r²SCAN+rVV10 predicts that BaNiCu in P21/m has an exfoliation energy of 35.0 meV/Å^2, an E_exf per atom of 110 meV atom⁻¹, a monolayer DOS at E_F of 0.79 per eV per atom, a work function of the layer of 2.55 eV and a net magnetic moment of the monolayer of 0.70 μB per formula unit.
HSE06 predicts that O vacancy in KNaNdTaO5 in P4/nmm (site 8j at 0.02 0.02 0.67) (remark: further charges may be stable; 4f levels left out) has a (2+/0) level relative to the valence band maximum of 3.91 eV and a (2+/0) level's depth below the conduction band minimum of 1.06 eV.
r2SCAN gives the neutral O vacancy (V_O) in BaRu6O12 in #85 (site 8g at 0.05 0.4 0.92, O-rich) a ΔE_f of 3.17 eV.
r²SCAN+rVV10 with HSE06 band edges gives an interstitial H atom (H_i) in Au3NbTe4 in #215 (in the growth that favours it most) a formation energy E_f of the defect with charge +1 for a Fermi level at the top of the valence band of 1.41 eV, a formation energy E_f of the defect with charge 0 for a Fermi level at the top of the valence band of 1.88 eV and a formation energy E_f of the defect with charge -1 for a Fermi level at the top of the valence band of 2.13 eV.
r2SCAN gives the (11-24) facet of CaHgPb in #194 (outermost layer CaHgPb, subsurface CaHgPb) a perpendicular relaxation of the outermost calcium atoms away from the slab's central plane of -0.16 angstrom, a perpendicular relaxation of the outermost mercury atoms away from the slab's central plane of -0.59 angstrom and a perpendicular relaxation of the outermost lead atoms away from the slab's central plane of 0.28 angstrom.
r2SCAN gives the (0001) surface of Mg3Sn in P63/mmc (ending in Mg3Sn over Mg3Sn) a mean in-plane tensile surface stress of 0.7 N/m.
r2SCAN predicts that a Sn–Cu defect pair (Sn_Zn–Cu_Zn) in ZnO has a relative energy of the most stable configuration found at 4.56 Å separation (q = +1, closest pair set to zero) of 0.40 eV.
r2SCAN gives the (111) surface of PrCd in Pm-3m (ending in half a plane of Cd over Pr) a work function Φ of 3.05 eV.